{"compound": "AlCpCl2 adsorbed on Al/Rh-terminated RhAl(110)", "method": "rev-vdW-DF2", "zero-point energy change on adsorption (ΔZPE) [eV]": -0.03, "q_ads (Bader) [e]": -0.30, "change in work function due to adsorption of one adsorbate per 1.01 nm² [eV]": -0.06, "highest unscaled harmonic adsorbate frequency ω_max [cm^-1]": 3094}
{"compound": "cyclo-C(CH2CH3)CH2CH2CH2CH adsorbed on the Al/Co-terminated CoAl(110) surface", "method": "rev-vdW-DF2", "zero-point energy change on adsorption (ΔZPE) [eV]": -0.04, "q_ads (Bader) [e]": -0.60, "change in work function due to adsorption of one adsorbate per 0.91 nm² [eV]": -1.00, "highest unscaled harmonic adsorbate frequency ω_max [cm^-1]": 3010}